Computed values

- Co2MnWP2 (Pmn21, no. 31): WC (remark: doubtful: it includes the strain energy of another functional's geometry) formation energy referenced to the Pnma phases of CoWP and CoMnP 29.35 meV per atom